DFT results

DFT (LDA) run on monoclinic Ge3SiC (No. 8), P incorporated on the C sublattice (P(C)) (next to 3 Ge and 1 Si), 1 in 6 finished: near-Fermi-level density of states (DOS, window half-width ≈ 0.4 eV) = 0.127 states/eV per atom
MVS run on hexagonal Pt3In2 (No. 194), Ga incorporated on the In sublattice (Ga(In)) (site 2 of 3), 1 in 16 finished: near-Fermi-level density of states (DOS, window half-width ≈ 0.4 eV) = 0.199 states/eV per atom
HSE03 run on tetragonal TaPd9In2 (No. 139) finished: near-Fermi-level density of states (DOS, window half-width ≈ 0.4 eV) = 0.228 states/eV per atom
DFT-r2SCAN run on tetragonal MnFeSi2 (No. 123), Ru incorporated on the Fe sublattice (Ru(Fe)), 1 in 8 finished: near-Fermi-level density of states (DOS, window half-width ≈ 0.4 eV) = 0.687 states/eV per atom